Simulation summary

We ran PBEsol on rescaled r²SCAN geometries on cleavage along a (111) plane decorated with H interstitials in Ir (Fm-3m, cubic) (5.21 H atoms/nm² (1 per 3 primitive surface cells), charge-neutral supercell, cleaved between atomic layers 2.22 Å apart) (remark: not checked against measurements) and found that its change in work of separation per H solute atom vs. the undoped crystal, without surface relaxation is -1.35 eV, its maximum traction under rigid separation (estimated at the r2SCAN peak-traction opening) is 36.8 GPa and its peak traction change Δσ_max/σ_max,0 relative to the pure crystal (estimated at the r²SCAN peak opening) is -18.3 %.
When a Zn atom (bonded to 3 O; to 4 O without the defect; 2.31 Å from the defect) at an O vacancy (charge 0; the missing O was bonded to 2 In and 1 Zn; nearest metals In at 1.9 Å, Zn at 2.3 Å, Zn at 2.6 Å, In at 2.7 Å and Zn at 3.2 Å) in amorphous In-Ga-Zn-O (In:Ga:Zn = 2:1:2) is calculated with r2SCAN meta-GGA (remark: such values missed their lab check; a learned potential made the glass; it may ionize in a larger cell), the C_Q(⁶⁷Zn) is 49.0 MHz and the asymmetry parameter η of the electric field gradient tensor is 0.24.
We ran optB88-vdW//rev-vdW-DF2 on CH3C(N)NCH2O* → CH3C(N)NCH2* + O* on Cu(111) (remark: not checked against measurements) and found that its ΔEr (each adsorbed species calculated separately) is 0.53 eV.
When Ga migration along the Ti-terminated Rh(111)/TiN(111) coincidence interface (commensurate 16:13 interface supercell, rotated 13.9°, TiN strained -0.4%/-0.4%) is calculated with RPBE (remark: the same calculation in r2SCAN missed its lab check; an idealized interface; metastable, as the host can rebuild around the defect), the Ea along [-101], with any defect formation energy included is 2.87 eV, the Ea along [1-21], with any defect formation energy included is 2.87 eV, the change in diffusion activation energy from bulk to boundary (direction of lowest activation energy) is -0.26 eV and the activation energy in the easiest direction minus the bulk value, plus the segregation energy is -0.36 eV.
We ran HSE06 hybrid DFT on interstitial Pd in Pb2ZrTiO6 (R3m) (remark: a lower state may be missing; this method missed its lab check on levels) and found that its zero-phonon line energy E_ZPL for capture of a hole by the defect with charge +1 is 2.14 eV, its reorganisation energy λ for hole capture by a centre of charge +1 is 1.34 eV, its photoluminescence peak energy for radiative recombination of a valence-band hole with the defect in charge state +1 is 0.80 eV and its PL band width W(300 K) for hole capture by the +1 state is 0.71 eV.
When an ordered monolayer of the alkyne C10H18 (R-C≡CH → RCC* + ½ H2, R = octyl) on clean Ta(110) single-crystal surface (1-molecule cell, 4.35 molecules/nm²) is calculated with rev-vdW-DF2 (remark: this kind of calculation missed its lab check; such changes were mostly too negative), the ΔΦ is -1.00 eV.
When Ti/Ag(111) (single adatom, 3% biaxial compression) is calculated with transition-state theory on r²SCAN+rVV10 (remark: not checked against measurements; only a scale, as the barrier is under 3 kT), the single-path hopping rate in the most favorable direction at 25 °C is 1.1e+12 s⁻¹, the single-path hopping rate in the most favorable direction at 100 °C is 1.2e+12 s⁻¹, the single-path hopping rate in the most favorable direction at 250 °C is 1.3e+12 s⁻¹ and the single-path hopping rate in the most favorable direction at 400 °C is 1.3e+12 s⁻¹.
We ran rev-vdW-DF2//r²SCAN+rVV10 on the removal of one surface atom as TaO2(g) on TaN(100) slab (cubic polymorph), initially bare, with O surface coverage of 5.2 atoms per square nanometre (A = 0.77 nm² per surface cell) (remark: not checked against measurements; a rebuilt layer, which a real surface needn't reach; an upper bound; r2SCAN+rVV10's magnetism here may be an artefact; the starting surface has a lower form) and found that its lowest removal energy found among the sites, with any ligands supplied by the surface is 8.75 eV.
When Si/Sn co-substituted Pca2₁ ZrO2 (Si on 3.12% of cation sites, Sn on 3.12% of cation sites) (zero external stress, random alloy modelled by one Zr30SiSnO64 SQS) is calculated with r²SCAN+rVV10, the effective coordination number (ECN) of Si is 4.9, the mean interatomic distance from Si to its bonded neighbors is 1.783 Å, the effective coordination number (ECN) of Zr is 6.5, the mean interatomic distance from Zr to its bonded neighbors is 2.137 Å, the effective coordination number (ECN) of Sn is 6.1 and the mean interatomic distance from Sn to its bonded neighbors is 2.084 Å.
We ran PBEsol on r²SCAN geometries on Hf substituting for Ru in amorphous Ru50Zr50 (mean value over the sites sampled) (remark: not checked against measurements; a learned potential made the glass; some hops differ from the host atom's; sites were chosen for an easy hop of the host's atom) and found that its solute–vacancy binding energy for an adjacent Ru vacancy (positive = attraction) is -0.35 eV.
When a C atom (bonded to 3 H and C) of intact adsorbed Pt(MeCp)Me3 on a-Al2O3 with F coverage of 7.2 nm⁻² (adsorbed at a surface density of 0.90 × 10¹⁴ per cm²) is calculated with r²SCAN on r²SCAN+rVV10 geometries (remark: one small patch, and a learned potential made the glass; the surface is metastable, as it has a lower form), the net Bader charge of the carbon atom in the ground state is 0.03 e, the Bader charge on C in the core-hole state, including the charge of the hole is -1.12 e and the number of electrons gained by the adsorbate on core-hole formation from Bader analysis, which overestimates the charge transfer is 0.06.
We ran r²SCAN+rVV10 on W(CO)6 on aminated monoclinic HfO2(001) bearing 3.8 nm⁻² bridging NH2 and 3.8 nm⁻² bridging OH (intact molecule, surface coverage 0.95 nm^-2) (remark: the surface is metastable, as it has a lower form; at best metastable, as a reacted form is lower in r2SCAN+rVV10) and found that its sum of the net atomic Bader charges over the adsorbate is -0.03 e and its vacuum level shift upon adsorption is -0.12 eV.
We ran rev-vdW-DF2 on Rh(acac)(CO)2* → Rh(CH3C(O)CHC(CH2)O)(CO)2* + H* on Rh(111) with an Al precoverage of 11.4 per nm² (1.57 nm² cell, acac: acetylacetonate) (remark: this method missed its lab check on clean surfaces' barriers; the surface itself rearranges; a bond is so stretched that an adsorbate may be little more than its pieces; it may split as it lands; the layer has a lower arrangement that the search missed; the search may have missed a lower arrangement of the layer; further bonds break past the saddle) and found that its transition-state energy relative to the adsorbed reactant is 1.29 eV.
We ran PBEsol ΔSCF on r²SCAN+rVV10 geometries on a surface Pd atom (bonded to 9 Pd, and to Cl of the adsorbate; 0.1 Å above the adsorbate-free surface's top heavy atom; one of 7 alike) beside the adsorbed product of the step MoCl5 → MoCl4* + Cl* on bare Pd(111) (coverage 0.95 per nm²) (remark: its lab check passed, but had no case like this; may be in another magnetic state; the product may have lower forms) and found that its BE(Pd 3d5/2) relative to the Fermi edge with single-line experimental calibration is 334.93 eV and its Pd 3d5/2 relative binding energy (substrate line set to zero) is -0.15 eV.
We ran r2SCAN meta-GGA on an N-vacancy center plus extra F in the near-interface region of the Si3N4/Si(001) structure (2.1 Å into the a-Si3N4 from interface 1) (remark: one site in one model; includes a wider rearrangement of the stack; the defect moves or rebonds away from this site; not checked against measurements) and found that its binding energy of F referenced to interstitial F (4.5 Å into the amorphous Si3N4), Fermi energy at mid-gap of Si, positive = bound is 4.38 eV and its F binding energy, EF at the bottom of the Si conduction band, reference interstitial F 4.5 Å into amorphous Si3N4, positive when bound is 4.00 eV.
We ran RPBE-D3//r²SCAN+rVV10 on EtOH adsorbed on diamond(111), with one H on each top C atom (intact molecule, surface coverage 1.14 nm^-2) (remark: not checked against measurements) and found that its adsorption energy E_ads (negative = exothermic) is -0.23 eV.
We ran r2SCAN meta-GGA on an O atom (bonded to 1 In and 3 Zn at 2.02 to 2.30 Å) in amorphous indium-zinc oxide (1:5 In:Zn) (quenched structure 3, no defects) (remark: such values missed their lab check; a learned potential made the glass; the sign means little, as η is near 1) and found that its C_Q(¹⁷O) is -2.43 MHz and its asymmetry parameter η of the electric field gradient tensor is 0.91.
When a Si atom (in SiH2; bonded to 2 H, and to O and Ge of the surface) of reacted Si2H6 (split into H3OSi (with OH from the slab, on Ge) and H4Si (with no bond to the surface)) on Ge(100)-(2×1), with one OH and one H on each dimer, and every OH on the same side of the row (coverage 0.78 per nm²) is calculated with PBEsol ΔSCF on r²SCAN+rVV10 geometries (remark: its lab check passed, but had no case like this; other products may be lower), the BE(Si 2p3/2) relative to E_vac of the surface prior to adsorption (single-line experimental calibration) is 105.54 eV.
We ran HSE06 ΔSCF on a Si atom (bonded to 1 P at 2.33 Å and 3 Si at 2.35 to 2.37 Å; bonded to the added P; 1.8 Å into the Si from the Si/SiO2 interface at the channel's lower face) at a Si dangling bond (backed by two Si and one O) with P in place of the Si (charge 0; 0.3 Å into the Si from the Si/SiO2 interface at the channel's lower face) in a stack of La-incorporated HfO2/SiO2 on Si(001) (remark: atoms' shifts narrowly missed their lab check; one small model of the interface; the frozen core made Si's shifts 12% too large in test molecules) and found that its Si 2p core-level shift relative to the same atom in the defect-free structure is 0.27 eV.
We ran r2SCAN meta-GGA on an In atom (with a share of the trapped electrons; neighbours O at 2.09, 2.12, 2.25 and 2.30 Å; nearest metal In at 2.82 Å; 2.74 Å from the defect) at interstitial H (charge -1; as a hydroxyl; nearest metals Ga at 2.5 Å, Ga at 2.6 Å, In at 2.7 Å, In at 3.2 Å and Ga at 3.2 Å) in amorphous indium-gallium oxide (1:2 In:Ga) (remark: a learned potential made the glass; metals trap two of the electrons, and in HSE06 such forms are almost never as stable as charge +1) and found that its s-electron gain inside the atomic sphere vs. the same atom with no defect is 0.09.
When H diffusion along the coincidence interface of Cu(111) with Ru(0001) (heterointerface cell of 13:12 surface cells at 16.1°, Ru lattice strained to fit by -2.7% and -2.7%) is calculated with r2SCAN meta-GGA (remark: this method missed its lab check; an idealized interface), the E_segr vs the solute in its ground-state site in bulk Cu (<0 = bound) is -0.34 eV.
When HfNCl3* + H* -> HfNCl2* + HCl* on Hf/N-terminated HfN (100) is calculated with harmonic transition-state theory on RPBE//rev-vdW-DF2 (remark: freeing the products takes more than this barrier; a much lower path may exist; the path's real top is probably higher; only an estimate, as no saddle converged; a reactant or product has no intact minimum), the log10(kf/s⁻¹) at 200 °C, per site at unit coverages is -16.6, the log10(kf/s⁻¹) at 300 °C, per site at unit coverages is -11.4 and the log10(kf/s⁻¹) at 400 °C, per site at unit coverages is -7.7.
When a near-interface In vacancy at Al2O3 on cation-terminated In0.5Ga0.5As(001) (6.4 Å into the In0.5Ga0.5As from interface 2, the lower cation-terminated (001) face of In0.5Ga0.5As against Al2O3, at a site bonded to 4 As) is calculated with HSE06 hybrid DFT (remark: one site in one model; the defect moves or rebonds away from this site; this method missed its lab check), the E(+3/+1) − EV, with EV of In0.5Ga0.5As is 0.18 eV, the E_CBM(In0.5Ga0.5As) − ε(+3/+1) is 0.34 eV, the +3/+1 CTL referenced to the VBM of amorphous Al2O3 is 2.07 eV, the trap depth below the conduction band of amorphous Al2O3, +3/+1 transition is 3.37 eV, the E(+1/-2) − EV, with EV of In0.5Ga0.5As is 0.46 eV and the E_CBM(In0.5Ga0.5As) − ε(+1/-2) is 0.06 eV.
We ran DFT (PBEsol) on aluminum- and phosphorus-codoped HfO2, space group Pbcn (No. 60), cation-site fractions 3.12% Al and 3.12% P (zero external stress, random alloy modelled by one Hf30AlPO64 SQS) (remark: not checked against measurements) and found that its shortest axis of the pseudocubic unit cell is 4.876 Å, its intermediate-length cell edge in the pseudocubic setting is 5.146 Å and its longest pseudocubic lattice parameter is 5.647 Å.
We ran HSE06 hybrid DFT on Zn on the Zr site in polar orthorhombic ZrO2 and found that its d_min(Zn–O), q = +2 is 1.96 Å, its Δr(Zn) from the lattice site, q = +2 is 0.42 Å, its d_min(Zn–O), q = 0 is 1.94 Å, its Δr(Zn) from the lattice site, q = 0 is 0.33 Å, its d_min(Zn–O), q = -2 is 2.01 Å and its Δr(Zn) from the lattice site, q = -2 is 0.22 Å.
When dissolved In in V2N (P-31m) (rich limits set by the pure elements or spontaneous vacancies, ignoring other compounds) is calculated with RPBE on r²SCAN geometries (remark: not checked against measurements), the activation energy for interstitial diffusion at equilibrium under V-rich conditions, referenced to the most stable site is 5.54 eV and the activation energy for interstitial diffusion at equilibrium under N-rich conditions, referenced to the most stable site is 6.82 eV.
We ran HSE06 hybrid DFT on near-interfacial V_O defect containing 2 added F atoms, m-HfO2(001) on a-SiO2 (6.2 Å into the a-SiO2 from interface 1) (remark: one site in one model; includes a wider rearrangement of the stack; not checked against measurements) and found that its passivation reaction energy (negative if exothermic) exchanging atoms with F2 molecules (Fermi level at mid-gap of monoclinic HfO2) is -6.89 eV and its passivation reaction energy (negative if exothermic) from 2 HF, releasing H2 (Fermi level at mid-gap of monoclinic HfO2) is -1.08 eV.
When the etch step (*O)2Si(OH)2 + HF(g) + NH3(g) → (*O)2SiF(OH) + H2O(g) + NH3(g) (HF replacing OH, with NH3 as the proton's relay) on α-quartz SiO2(0001) with a geminal silanol density of 9.7 × 10^14 OH/cm² (A = 1.44 nm² per surface cell) is calculated with r²SCAN+rVV10 (remark: this method missed its lab check on barriers; a barrierless path may exist; a higher saddle may lie on the way; the saddle covers only a later part of the step; the saddle may be that of another motion), the forward activation barrier starting from the adsorbed reactant is 0.80 eV, the transition state energy with respect to the separated reactants is -0.63 eV and the highest overall barrier between any state and a later state, with the desorption step counted is 1.32 eV.
We ran DFT (PBEsol) on planar-constrained hexagonal h-AlN with 16.7% of the cations replaced by Zn and 16.7% by Hf (wz (0001) in-plane lattice, ε∥ = +1%, 1 SQS, Al32Zn8Hf8N48) (remark: not checked against measurements) and found that its a-axis lattice constant is 3.251 Å and its c lattice parameter is 4.544 Å.
When Al-doped wurtzite CdS (P6₃mc) with Al on 1.39% of the Cd sites (2.8×10²⁰ cm⁻³) (neutral dopants in a periodic supercell, lattice constants fixed at the undoped r2SCAN+rVV10 values, without SOC) is calculated with LAK on r²SCAN geometries (remark: the same calculation in HSE06 missed its lab check), the c-axis electron conductivity mass of the pristine host under equivalent rigid-band n-type doping is 0.300 m₀ and the optical effective mass perpendicular to the c axis (undoped host, rigid bands, same electron concentration) is 0.325 m₀.
When a surface O atom (bonded to 3 In, and to Hf of the adsorbate; 0.7 Å below the adsorbate-free surface's top heavy atom; one of 2 alike) beside reacted HfCl4 (split into Cl3Hf (on In and O) and Cl (on In)) on hydroxylated bixbyite In2O3(111), with 3.4 bridging OH per nm² (coverage 0.56 per nm²) is calculated with r²SCAN+rVV10 (remark: other products may be lower), the distance from O to its nearest bonded In neighbour is 2.16 Å, the longest O-In bond distance is 2.38 Å and the bond length between surface O and adsorbate Hf is 2.15 Å.
When an excess Mg atom in non-crystalline ZrO2 (net charge +2, mean of the cells) is calculated with PBEsol on r²SCAN geometries (remark: not checked against measurements; a learned potential made the glass), the ΔE‡ for 10 Å migration from the lowest-energy site is 2.91 eV.